First-principles data

HSE06 on r2SCAN geometries run on amorphous In-Zn mixed oxide with a molar In-to-Zn ratio of 1:2, O atom (bonded to 1 In and 3 Zn; 3.32 Å from the defect) at interstitial H (charge +1; as a hydroxyl; nearest metals Zn at 2.3 Å, In at 2.5 Å, In at 2.6 Å, In at 2.8 Å and In at 2.9 Å) (remark: such values missed their lab check; a learned potential made the glass) finished: ¹⁷O C_Q = -2.22 MHz
r2SCAN molecular dynamics run on aluminum (111) (clean starting surface, added bromine coverage 4.8 nm⁻²), recoil ejection of AlBr from the surface, single trajectory, E_recoil = 3.276 eV, whole-group kick of AlBr (shared ligands counted) outward along the surface normal, 7 Al-Al + 1 Br-Al anchoring bonds, Al depth 3.38 Å below the highest atom, 0.83 nm² cell at 0 K finished: upward displacement of the AlBr after 249.22 fs = 3.50 angstrom, upward displacement of the AlBr after 331.03 fs = 4.02 angstrom, upward displacement of the AlBr after 416.74 fs = 4.50 angstrom